## tantalum nitride [P6̄m2], Naᵢ migration
PBEsol on r2SCAN geometries results
remark: not checked against measurements
migration barrier Em (∥ [001]): 2.96 eV
Em (3D): 3.13 eV
formation energy of the highest transition state for Na migration, referenced to bulk Na: 14.00 eV